First-principles data

## Ta replacing Sc at the Σ = 3 (112)[1-10] symmetrical tilt grain boundary in Cu3Au-type Al3Sc, with 0.61 solute atoms per square nanometre
DFT-r2SCAN results
remark: not checked against measurements
most-stable-site segregation energy, bulk Al3Sc same-site reference, negative when bound: -0.69 eV